MgInCu4 intermetallic (F-43m); PBEsol; volume per atom: 14.0 A^3/atom
calcium tungsten nitride Ca3W2N6 (I4/mmm), (001)-plane biaxial strain: -3.6%; r²SCAN; density of states N(E) averaged over approximately EF ± 0.4 eV: 0.090 states/eV per atom; ΔE vs. the undeformed cell: 41.05 meV per atom; mean in-plane stress (negative in compression): -13.64 GPa
palladium diarsenide (PdAs2) (Pnnm); PBEsol; compression modulus: 123 GPa
platinum palladium nickel silicide PtPdNi2Si2 (P4mm); PBEsol; compression modulus: 222 GPa
Mg2HfRh4In (P4/mmm); PBEsol; isotropic shear modulus μ (Hill approximation): 79.75 GPa; VRH-averaged elastic modulus E: 205.8 GPa; elastic stiffness constant C11: 272.8 GPa; elastic stiffness constant C12: 97.59 GPa; elastic stiffness constant C13: 122.5 GPa; elastic stiffness constant C33: 243.5 GPa
ZrAgIn intermetallic (P63/mmc); rev-vdW-DF2; density of states N(E) averaged over approximately EF ± 0.2 eV: 0.779 states/eV per atom
strontium peroxide (SrO2) (Immm), external pressure of 5 GPa; HSE06; lattice parameter a: 4.158 Å; unit-cell parameter b: 4.327 Å; lattice parameter c: 4.834 Å; ρ_calc: 4.567 g/cc; nearest-neighbor distance averaged over all atoms: 1.822 Å; smallest first-neighbour distance of strontium: 2.522 Å; vs measured: SrO2 (tetragonal, I4/mmm) at ambient pressure: density 4.78 g/cm³ (298 K)
Cu2Al2SeS3 (C2); r²SCAN; calculated band gap: 2.02 eV
B2 IrAl (Pm-3m), uniaxially strained by -0.75% along [001]; r2SCAN-L; volume per atom: 13.5 A^3/atom
LuAsO4 (I41/amd); PBEsol; calculated band gap: 3.61 eV
NiCu2 (C2/m), on the lattice of PtCu2; HSE06; calculated band gap: 0.00 eV
Zr2ZnAl3 intermetallic (R-3m); HISS; lowest Γ-point phonon frequency excluding acoustic modes (imaginary reported as negative): 133.6 cm-1
rock-salt SrO (Fm-3m), +1.6% biaxial strain in the (001) plane; HSE06+BSE; refractive index n at 589 nm with electron-hole interaction: 2.080; vs measured: unstrained SrO (Fm-3m): refractive index 1.867 (at 600 nm)
MnNi intermetallic (Pmma), in the unit cell of MnPt; LDA (VWN); magnetic moment: 0.00 μ_B/atom
rock-salt hafnium monocarbide; HISS+SOC (remark: without LO-TO splitting); top zone-centre optical mode: 412 cm-1
cobalt iridium germanide CoIr3Ge4 (Pm); r²SCAN; volume per atom: 15.0 A^3/atom
Ca3Au2 intermetallic (P-3m1); PET-MAD-S 1.6 (machine-learned potential); enthalpy of formation: -0.68 eV per atom
Be2Au intermetallic (Fd-3m); PBEsol; calculated band gap: 0.00 eV
LaAu2AgGa2 intermetallic (P-3m1); MACE-MPA-0 (machine-learned potential); enthalpy of formation: -0.54 eV per atom
orthorhombic perovskite magnesium metatitanate; PBEsol; mean clamped-ion dielectric constant: 6.215; directionally averaged long-wavelength refractive index: 2.493; vs measured: MgTiO3 (geikielite (hexagonal), R-3): refractive index 2.19 (mean index)
AlSiCN (P3m1), uniaxially strained by -2.4% along [11-20]; AM05; calculated band gap: 2.98 eV
chromium palladium nickel phosphide CrPd2Ni3P3 (Amm2); r²SCAN; enthalpy of formation: -0.52 eV per atom
NaCl-type scandium monoselenide; HSE12s; calculated band gap: 0.00 eV
lanthanum bismuth selenide La3Bi2Se (Immm), in the unit cell of La3Bi2Te; PET-OMAD-S (machine-learned potential); lowest Γ-point phonon frequency excluding acoustic modes (imaginary reported as negative): 44.56 cm-1